First-principles data

crystal	symmetry	system	theory	remark	result
RhSn	P213	+0.5% uniaxial strain along [110]	r2SCAN	doubtful	density of states within about 0.2 eV of the Fermi level 0.229 states/eV per atom
InAuLi4Ge2	R-3m, rhombohedral	in the Li4AuInSn2 lattice	PBE	-	density of states within about 0.2 eV of the Fermi level 0.354 states/eV per atom
SnTiS4	P3m1, trigonal	at 0.5 GPa	PBE+D3(BJ)	-	volume 20.3 Å³ per atom
AlBiO3	P63/mmc, hexagonal	in the LuAlO3 lattice	PBE	-	hole mass (harmonic mean over directions) 1.221 m_e